## C12H12N4S2 (P-1, no. 2)
r2SCAN+rVV10 results
average partial charge on carbon by Bader partitioning: 0.23 e
average partial charge on hydrogen by Bader partitioning: 0.21 e
average partial charge on nitrogen by Bader partitioning: -1.32 e
average partial charge on sulfur by Bader partitioning: -0.01 e

## Cu3N (Pm-3m)
r2SCAN shifted to the HSE06 gap results
static index of refraction (electronic only): 3.18
high-frequency dielectric constant ε∞: 10.1
optical constant n at 589 nm: 4.30
direct absorption onset at α = 1 μm⁻¹: 1.66 eV
calculated onset–gap separation (E_onset − E_gap): 0.79 eV
direct absorption onset at α = 10 μm⁻¹: 1.79 eV